Simulation summary

According to DFT-r2SCAN, an O atom (bonded to 2 In and 1 Ga; 3.05 Å from the defect) at interstitial H (charge -1; as a hydroxyl; nearest metals In at 2.7 Å, In at 2.8 Å, Ga at 3.2 Å, In at 3.5 Å and Zn at 3.5 Å) in amorphous InGaZnO4 (cooled at 270 K/ps) (remark: such values missed their lab check; a learned potential made the glass; it may ionize in a larger cell; metals trap two of the electrons, and in HSE06 such forms are almost never as stable as charge +1) has a ¹⁷O quadrupole coupling constant (C_Q) of 5.36 MHz and an EFG asymmetry parameter η of 0.48.